Computed values

compound, system, method, ground-state partial charge on Ta from Bader analysis [e], "QTAIM charge of Ta in the presence of the core hole, including the hole's charge [e]"
adsorbate-free Ta(110), "surface Ta atom (bonded to 10 Ta, and to N of the adsorbate; 0.1 Å above the adsorbate-free surface's top heavy atom) beside intact adsorbed pyridine, surface concentration Γ = 0.81 nm⁻²", r²SCAN on r²SCAN+rVV10 geometries, 0.48, -0.26